{"formula": "rhombohedral MgPt3Se8 (magnesium platinum selenide)", "sg": "R-3m, #166", "xc": "HSE06+D3(BJ)", "average DOS within approximately ±0.4 eV of the Fermi level [states/eV per atom]": 0.276, "c11 [GPa]": 124.2, "c12 [GPa]": 55.71, "c13 [GPa]": 31.04, "c33 [GPa]": 107.8, "c44 [GPa]": -6.24}
{"formula": "Mo2WRu3Ni6", "sg": "C2/m", "case": "-2.4% biaxial strain in the (001) plane", "xc": "HISS", "average DOS within approximately ±0.4 eV of the Fermi level [states/eV per atom]": 0.479, "energy relative to the unstrained structure [meV/atom]": 27.86, "average in-plane stress (tensile positive) [GPa]": -16.21}
{"formula": "trigonal Pd2RhAl3 intermetallic", "sg": "P-3m1, #164", "xc": "DFT-r2SCAN", "average DOS within approximately ±0.4 eV of the Fermi level [states/eV per atom]": 0.425, "Voigt–Reuss–Hill shear modulus [GPa]": 48.32, "Young's modulus E in the Hill approximation [GPa]": 133.4, "maximum zone-centre phonon frequency ω_max of the modelled cell [cm^-1]": 295.7, "formation energy referenced to the Pm-3m phases of RhAl and PdAl [meV/atom]": 38.27, "Poisson's ratio (Voigt–Reuss–Hill average)": 0.380}
{"formula": "CaCdGa3", "sg": "F222", "xc": "DFT-PBEsol", "average DOS within approximately ±0.4 eV of the Fermi level [states/eV per atom]": 0.236}